Crystal	Case	Functional	Remark	Final-state contribution to the Al 2p3/2 core-level shift relative to the substrate peak [eV]
AlN(0001) surface with three F atoms per four surface Al atoms	surface Al atom (bonded to 3 N, and to O of the adsorbate; 1.8 Å below the adsorbate-free surface's top heavy atom; one of 2 alike) beside intact adsorbed MoO2Cl2, θ = 1.00 nm⁻²	r²SCAN ΔSCF on r²SCAN+rVV10 geometries	its lab check passed, but had no case like this; the slab has an unscreened polarization field; a bond of the surface opens	0.12